Computed values

| crystal | system | functional | remark | log10 of the rate constant of the reaction from the adsorbed state in s⁻¹ (250 °C) |
|---|---|---|---|---|
| amorphous SiO2 with 4.1 OH per nm² | reaction [C2H2N3]* + HfCp(NMe2)3 → NMe2* + [C2H2N3]Hf(C5H5)(NMe2)2 (HfCp(NMe2)3 = (cyclopentadienyl)tris(dimethylamido)hafnium) at a full inhibitor layer of 1,2,4-triazole (bound by triazole + OH* → C2H2N3* + H2O; 3.4 per nm²), less one molecule per cell,, 1.45 nm² cell, gas at 10 Pa | transition-state theory on ωB97M-V//r2SCAN+rVV10 | not checked against measurements; a higher saddle may lie on the way; an unconfirmed saddle; one patch of a glass that a learned potential made; the slab has a lower form; with estimated vibrations | 5.5 |